Computed values

ZrNi3H4 [P63mc] by r2SCAN => density 6.95 g/cm³, cohesive energy 3.86 eV/atom, states at Fermi level 0.158 per eV per atom
U4PdGa12 [Im-3m] by r2SCAN => density 9.84 g/cm³, energy above competing phases -48 meV/atom, cohesive energy 4.01 eV/atom, states at Fermi level 0.34 per eV per atom
Ca2NbO4 [Cmmm] by r2SCAN => density 3.84 g/cm³, energy above competing phases 155 meV/atom, cohesive energy 6.14 eV/atom
dirhenium decachloride [I4/m] by r2SCAN+rVV10 => density 4.14 g/cm³, energy above competing phases 115 meV/atom, cohesive energy 3.17 eV/atom [lab value: ReCl5 (P21/c): density = 3.98 g/cm³]